Task: estimate the HSE result for Mg2BeZn2Te5 [I-4m2] (-2.4% uniaxial strain along [110]) (remark: doubtful: the cell may not be fully relaxed).
Answer: cell length a 4.288 Å, c-axis lattice parameter 31.55 Å, calculated density 4.733 g cm⁻³, average nearest-neighbor distance ⟨d<sub>NN</sub>⟩ 2.639 Å, smallest first-neighbour distance of beryllium 2.511 Å and distance from beryllium to the furthest atom in its first coordination sphere 2.511 Å

Q: What does r²SCAN give for Ti<sub>2</sub>TaW<sub>6</sub> [C2/m, monoclinic]?
A: The cell length a is 13.11 Å, the lattice parameter b is 4.471 Å, the c-axis lattice parameter is 5.281 Å, the calculated density is 15.83 g cm⁻³, the average nearest-neighbor distance ⟨d<sub>NN</sub>⟩ is 2.723 Å and the cell angle beta (conventional cell) is 110.8 deg.

Q: What does r²SCAN give for MgCdHg2Se4 [P-1]?
A: The cell length a is 4.623 Å, the lattice parameter b is 7.057 Å, the c-axis lattice parameter is 13.45 Å, the calculated density is 6.595 g cm⁻³, the average nearest-neighbor distance ⟨d<sub>NN</sub>⟩ is 2.530 Å and the smallest first-neighbour distance of mercury is 2.495 Å.

Task: estimate the r²SCAN+D3(BJ) result for In<sub>3</sub>GaSe<sub>3</sub>S [R3m, rhombohedral].
Answer: cell length a 3.914 Å, c-axis lattice parameter 49.68 Å, calculated density 5.164 g cm⁻³, average nearest-neighbor distance ⟨d<sub>NN</sub>⟩ 2.569 Å, smallest first-neighbour distance of selenium 2.510 Å and distance from selenium to the furthest atom in its first coordination sphere 2.620 Å

Task: estimate the r²SCAN result for tetragonal BaWO<sub>4</sub> (under biaxial strain of -2.25% in the (001) plane).
Answer: cell length a 5.526 Å, c-axis lattice parameter 12.97 Å, calculated density 6.460 g cm⁻³, average nearest-neighbor distance ⟨d<sub>NN</sub>⟩ 1.947 Å, smallest first-neighbour distance of tungsten 1.791 Å and distance from tungsten to the furthest atom in its first coordination sphere 1.791 Å
Experimentally, unstrained BaWO4 (H0_4 type, tetragonal, I41/a) has a = 5.6, c = 12.639 Å (X-ray diffraction). Experimentally, unstrained BaWO4 (tetragonal, I41/a) has a density of 6.4 g/cm³.

Task: estimate the HSE06+D3 result for C<sub>8</sub>H<sub>2</sub>F<sub>4</sub>O<sub>4</sub> [C2/m, monoclinic] (at 4.5 gigapascals).
Answer: cell length a 8.115 Å, lattice parameter b 9.395 Å, c-axis lattice parameter 4.650 Å, calculated density 2.230 g cm⁻³, average nearest-neighbor distance ⟨d<sub>NN</sub>⟩ 1.238 Å and average distance from the F site to its first coordination shell 1.333 Å

Task: estimate the r²SCAN result for UCd<sub>2</sub>O<sub>5</sub> [C2/c, monoclinic] (under biaxial strain of +1% in the (001) plane).
Answer: cell length a 11.76 Å, c-axis lattice parameter 7.978 Å, calculated density 7.666 g cm⁻³, average nearest-neighbor distance ⟨d<sub>NN</sub>⟩ 2.085 Å, smallest first-neighbour distance of cadmium 2.174 Å and ε<sub>⊥</sub> (normal to the (001) plane) -1.598 %

Q: What does GGA-PBEsol give for AuSn<sub>4</sub>InSb<sub>4</sub> [P2, monoclinic] (at 6 gigapascals)?
A: The cell length a is 6.448 Å, the lattice parameter b is 6.329 Å, the c-axis lattice parameter is 6.446 Å, the calculated density is 8.687 g cm⁻³, the average nearest-neighbor distance ⟨d<sub>NN</sub>⟩ is 2.860 Å and the smallest first-neighbour distance of gold is 2.828 Å.

Q: What does r²SCAN give for AuAg6 [R-3m]?
A: The cell length a is 4.626 Å, the c-axis lattice parameter is 19.80 Å, the calculated density is 11.46 g cm⁻³, the average nearest-neighbor distance ⟨d<sub>NN</sub>⟩ is 2.822 Å, the smallest first-neighbour distance of silver is 2.815 Å and the distance from silver to the furthest atom in its first coordination sphere is 2.842 Å.

Q: What does GGA-PBEsol give for NaHSe [P2<sub>1</sub>/m, monoclinic] (remark: doubtful)?
A: The cell length a is 3.949 Å, the lattice parameter b is 4.753 Å and the cell angle beta (conventional cell) is 99.43 deg.

Q: What does HSE06+D3 give for SiCl<sub>4</sub> [I-43m, cubic] (at 1.5 gigapascals)?
A: The cell length a is 6.622 Å, the calculated density is 1.943 g cm⁻³, the average nearest-neighbor distance ⟨d<sub>NN</sub>⟩ is 2.008 Å, the smallest first-neighbour distance of chlorine is 2.008 Å, the distance from chlorine to the furthest atom in its first coordination sphere is 2.008 Å and the relative volume change is -20.86 %.
As measured, SiCl4 (phase not stated) at ambient pressure has a density of 1.9 g/cm³ (176 K).

Task: estimate the r²SCAN result for W<sub>3</sub>GaC<sub>2</sub> [P6<sub>3</sub>/mmc, hexagonal] (at 12 gigapascals).
Answer: cell length a 3.025 Å, c-axis lattice parameter 18.00 Å, calculated density 15.02 g cm⁻³, average nearest-neighbor distance ⟨d<sub>NN</sub>⟩ 2.206 Å, smallest first-neighbour distance of carbon 2.091 Å and distance from carbon to the furthest atom in its first coordination sphere 2.166 Å

Task: estimate the r²SCAN result for Pb<sub>3</sub>Ge<sub>5</sub>Se<sub>2</sub>Te<sub>6</sub> [Cm, monoclinic] ([100] axis strained uniaxially by +1%).
Answer: cell length a 8.002 Å, lattice parameter b 4.275 Å, calculated density 6.607 g cm⁻³, average nearest-neighbor distance ⟨d<sub>NN</sub>⟩ 2.807 Å, smallest first-neighbour distance of germanium 2.555 Å and distance from germanium to the furthest atom in its first coordination sphere 3.518 Å

Q: What does GGA-PBEsol give for Hf2ZrTiO8 [Pm] (+1% uniaxial strain along [001])?
A: The cell length a is 6.290 Å, the lattice parameter b is 3.927 Å, the c-axis lattice parameter is 9.527 Å, the calculated density is 4.404 g cm⁻³, the average nearest-neighbor distance ⟨d<sub>NN</sub>⟩ is 1.931 Å and the smallest first-neighbour distance of titanium is 1.799 Å.

Task: estimate the GGA-PBEsol result for Gd2Pd6In [P-3m1] (+0.75% uniaxial strain along [0001]).
Answer: cell length a 5.648 Å, c-axis lattice parameter 6.048 Å, calculated density 10.61 g cm⁻³, average nearest-neighbor distance ⟨d<sub>NN</sub>⟩ 2.675 Å, smallest first-neighbour distance of gadolinium 2.936 Å and distance from gadolinium to the furthest atom in its first coordination sphere 3.484 Å

Task: estimate the r²SCAN result for ordered CdSe<sub>0.5</sub>Te<sub>0.5</sub> [P4/nmm, tetragonal].
Answer: cell length a 4.176 Å, c-axis lattice parameter 11.81 Å, calculated density 6.955 g cm⁻³, average nearest-neighbor distance ⟨d<sub>NN</sub>⟩ 2.829 Å, smallest first-neighbour distance of cadmium 2.765 Å and distance from cadmium to the furthest atom in its first coordination sphere 3.220 Å